First-principles data

HfMo4SiN2 (P-6m2)
functional: SevenNet-0 (machine-learned potential)
V/N: 14 A^3/atom

KRbBrI (P4/mmm), +1.6% biaxial strain in the (110) plane
functional: LDA
V/N: 40 A^3/atom

SnInPS6 (R3)
functional: PBEsol+D3(BJ)
remark: doubtful: it includes the strain energy of another functional's geometry
formation energy per atom: -0.4 eV atom⁻¹

Ga2SeS (Cm), -3% uniaxial strain along [100], other dimensions held
functional: DSH
remark: doubtful: the step to a band edge, which was taken from another method's bands, may not hold here
calculated min. direct gap: 2.881 eV

Cu2PtSc (P4/mmm)
functional: r²SCAN
Debye temperature derived from elastic moduli: 266.8 K

Ni4VZr2Si4 (Imm2)
functional: SOGGA
remark: doubtful: it includes the strain energy of another functional's geometry
formation energy per atom: -0.9 eV atom⁻¹

Sc2Ga3 (Immm), +1.5% biaxial strain in the (100) plane
functional: OFR2
DOS near E_F (about ±0.2 eV): 0.681 states/eV per atom

Mo2TiS4Te2 (P3m1)
functional: rev-vdW-DF2
DOS near E_F (about ±0.2 eV): 0.384 states/eV per atom

MnK2Br4 (I4/mmm)
functional: MACE-MPA-0 (machine-learned potential)
remark: not the ground state; without LO-TO splitting
top zone-centre optical mode: 124 1/cm

Y4NO3 (Pm-3m)
functional: HSE
B_0: 168 GPa

AgNiB2F8 (P-3m1), on the lattice of PdAgB2F8
functional: optB88-vdW
DOS near E_F (about ±0.4 eV): 0.312 states/eV per atom
electron spin polarization in an energy window around E_F: -74.02 %
largest local magnetic moment (spin contribution): 1.212 μ_B

Pb3Cd2O8 (C2/m)
functional: HSE
calculated band gap E_g: 1.4 eV

Heusler TiPd2Al (Fm-3m)
functional: HSE
formation energy per atom: -0.9 eV atom⁻¹

AlNi5 (Pmmn)
functional: EAM (force field)
V/N: 12 A^3/atom

HfP2O6F2 (P-3m1)
functional: r2SCAN+D3(BJ)
average electron effective mass: 0.95 mₑ

Co6Ru (C2/m), +1% biaxial strain in the (100) plane, other dimensions held
functional: GGA-PBEsol
remark: doubtful
strain energy: 3.134 meV atom⁻¹

GaPdCl6 (P-1)
functional: PET-OMAD-S (machine-learned potential)
formation energy per atom: -0.7 eV atom⁻¹

C4O6 (P21/c)
functional: rVV10
V/N: 11 A^3/atom

SnCaSb2O8 (C2/m)
functional: GGA-PBEsol
remark: doubtful: it relaxed to a cell whose proportions differ from the given one's by over 8%
V/N: 13 A^3/atom

MoTa2S2Se4 (P3m1)
functional: HSE06+D3(BJ)
remark: doubtful: it includes the strain energy of another functional's geometry
formation energy per atom: -0.9 eV atom⁻¹

Ga2Y2Ge2N (I4/mmm), at 5 GPa
functional: r²SCAN
relative change in volume ΔV/V_0: -5.166 %

Ir2CrMn (P2/m)
functional: PET-OMat-S (machine-learned potential)
Voigt–Reuss–Hill shear modulus: 142.8 GPa
modulus of elasticity (Hill average): 361.3 GPa
ν (Hill average): 0.265
longitudinal acoustic velocity (polycrystalline average): 5.321 km/s
S-wave velocity of the polycrystalline material: 3.008 km/s
Debye temperature derived from elastic moduli: 424.4 K

Ru2Lu2O7 (Fd-3m)
functional: r²SCAN
V/N: 12 A^3/atom

Fe2WCSn (P4/mmm), -1% biaxial strain in the (001) plane
functional: PET-OMat-S (machine-learned potential)
strain energy: 2.945 meV atom⁻¹
avg. in-plane stress (+ = tension): -3.564 GPa